IrPt$_2$ (space group #71), +1% (001) biaxial strain | revTPSS | average Fermi velocity: 3.538 10⁵ m/s
HfNbN$_2$ (space group #123) | PBE (remark: doubtful) | average Fermi velocity: 8.291 10⁵ m/s